{"compound": "amorphous Er0.5Ga0.5O0.91N0.39 on 4H-SiC", "method": "DFT (r2SCAN)", "remark": "a learned potential made the glass", "dielectric layer mass density [g/cm3]": 7.300, "high-frequency dielectric constant of the insulator": 4.298}
{"compound": "a-B0.7Ge0.3O1.65 on top of GaN", "method": "DFT (r2SCAN)", "remark": "a learned potential made the glass", "dielectric layer mass density [g/cm3]": 2.295, "high-frequency dielectric constant of the insulator": 2.135}
{"compound": "a-Zr0.7Ti0.3O1.45N0.36 on top of 4H-SiC", "method": "DFT (r2SCAN)", "remark": "a learned potential made the glass", "dielectric layer mass density [g/cm3]": 4.899, "high-frequency dielectric constant of the insulator": 5.354}
{"compound": "a-Zn0.9Ti0.1O1.1 on top of monolayer MoS2", "method": "DFT (r2SCAN)", "remark": "a learned potential made the glass; this method failed its lab check", "dielectric layer mass density [g/cm3]": 5.171, "high-frequency dielectric constant of the insulator": 4.192}
{"compound": "a-MgZnO2 on top of Si", "method": "DFT (r2SCAN)", "remark": "a learned potential made the glass; this method failed its lab check", "dielectric layer mass density [g/cm3]": 4.159, "high-frequency dielectric constant of the insulator": 3.483}
{"compound": "a-Ga0.9Si0.1O1.55 on top of GaN", "method": "DFT (r2SCAN)", "remark": "a learned potential made the glass", "dielectric layer mass density [g/cm3]": 4.501, "high-frequency dielectric constant of the insulator": 3.117}
{"compound": "a-Ta0.7Zn0.3O1.49N0.37 on top of GaN", "method": "DFT (r2SCAN)", "remark": "a learned potential made the glass", "dielectric layer mass density [g/cm3]": 7.335, "high-frequency dielectric constant of the insulator": 4.630}
{"compound": "amorphous La0.8Mg0.2O1.4 on Ga2AsSb", "method": "DFT (r2SCAN)", "remark": "a learned potential made the glass; this method failed its lab check", "dielectric layer mass density [g/cm3]": 5.582, "high-frequency dielectric constant of the insulator": 3.969}
{"compound": "a-Ta2O5 on top of InAs", "method": "DFT (r2SCAN)", "remark": "a learned potential made the glass; this method failed its lab check", "dielectric layer mass density [g/cm3]": 6.855, "high-frequency dielectric constant of the insulator": 3.909}
{"compound": "amorphous Si1O0.44N1.04 on 4H-SiC", "method": "DFT (r2SCAN)", "remark": "a learned potential made the glass", "dielectric layer mass density [g/cm3]": 2.609, "high-frequency dielectric constant of the insulator": 3.225}
{"compound": "a-LaO1.09N0.27 on top of GaN", "method": "DFT (r2SCAN)", "remark": "a learned potential made the glass", "dielectric layer mass density [g/cm3]": 5.848, "high-frequency dielectric constant of the insulator": 4.735}
{"compound": "amorphous Ga2Hf2O7 on GaAs", "method": "DFT (r2SCAN)", "remark": "a learned potential made the glass; this method failed its lab check", "dielectric layer mass density [g/cm3]": 7.171, "high-frequency dielectric constant of the insulator": 3.766}
{"compound": "a-P0.8Ta0.2O2.5 on top of 4H-SiC", "method": "DFT (r2SCAN)", "remark": "a learned potential made the glass", "dielectric layer mass density [g/cm3]": 2.806, "high-frequency dielectric constant of the insulator": 2.227}
{"compound": "a-Si0.9Al0.1O1.42N0.35 on top of GaN", "method": "DFT (r2SCAN)", "remark": "a learned potential made the glass", "dielectric layer mass density [g/cm3]": 2.387, "high-frequency dielectric constant of the insulator": 2.466}
{"compound": "a-SiO1.71N0.19 on top of monolayer WS2", "method": "DFT (r2SCAN)", "remark": "a learned potential made the glass; this method failed its lab check", "dielectric layer mass density [g/cm3]": 2.292, "high-frequency dielectric constant of the insulator": 2.270}
{"compound": "a-Mg0.7Al0.3O1.15 on top of 4H-SiC", "method": "DFT (r2SCAN)", "remark": "a learned potential made the glass", "dielectric layer mass density [g/cm3]": 2.891, "high-frequency dielectric constant of the insulator": 2.761}